With MS2, we obtain for HfPtPd₂ [No. 123] (remark: doubtful: it includes the strain energy of another functional's geometry) a formation energy of -1.0 eV per atom.

With PET-OMAD-S (machine-learned potential), we obtain for NbMo2Ir [Ama2] a formation energy of -0.2 eV per atom.

With hybrid DFT (HSE06), we obtain for Y3SiC [Pm-3m] (remark: doubtful: it includes the strain energy of another functional's geometry) a formation energy of -0.6 eV per atom.

With r2SCAN+D3(BJ)-ATM, we obtain for GaMoO₄F [No. 129] a formation energy of -2.2 eV per atom.

With DFT (LDA), we obtain for CsKH₂I₄ [No. 97] a formation energy of -1.1 eV per atom.

With DFT (r2SCAN), we obtain for YZrSn₄ [No. 216] a formation energy of 0.1 eV per atom.

Calculations on NaAlSbH [No. 160] with r2SCAN+D3(BJ) (remark: doubtful: it includes the strain energy of another functional's geometry) yield a formation energy of -0.3 eV per atom.

Calculations on In₃AlP₂As₂ [No. 25] with hybrid DFT (HSE06) (remark: doubtful: it includes the strain energy of another functional's geometry) yield a formation energy of -0.4 eV per atom.